formula	symmetry	theory	volume [Å³/atom]
Y5In	P4/mmm	r²SCAN	31.3
CsK2Sb	Fm-3m	PBEsol	39.1